As measured, Cs (bcc, Im-3m) has a work function of 1.95 eV (298 K). LDA gives the (0001) face of hcp Cs (slab thickness = 13.2 Å) a work function φ of 2.29 eV.
revPBE gives the (0001) surface of NbMo2 (P-3m1) (14.0 Å film) a work function φ of 3.75 eV.
optB88-vdW gives the (010) face of Hf2NiCu (Amm2) (slab thickness = 4.8 Å) a work function φ of 3.92 eV.
r2SCAN gives the (001) surface of Nb2VSi6 (C222) (6.5 Å film) a work function φ of 3.91 eV.
LDA predicts that the (111) surface of LuGa3 (Pm-3m) (12.0 Å film) (remark: doubtful) has a work function φ of 4.32 eV.
PBE predicts that the (100) face of ordered W0.5Mo0.5Si2 (C2/m) (slab thickness = 15.7 Å) has a work function φ of 4.48 eV.
PBEsol gives the (11-20) face of HgSnNP (P3m1) (slab thickness = 5.9 Å) a work function φ of 4.70 eV.
PBE gives the (010) surface of TiTaAl4 (Amm2) (5.8 Å film) a work function φ of 4.30 eV.
r2SCAN predicts that the (001) face of B20 RhGe (P213) (slab thickness = 9.7 Å) has a work function φ of 4.54 eV.
PBEsol gives the (010) face of FeSb2 (Pnnm) (slab thickness = 9.6 Å) (remark: doubtful) a work function φ of 4.67 eV.
LDA predicts that the (11-20) face of TaNbCN (P3m1) (slab thickness = 9.0 Å) has a work function φ of 3.97 eV.
PBEsol predicts that the (100) face of TaVP2 (Imm2) (slab thickness = 4.8 Å) has a work function φ of 4.69 eV.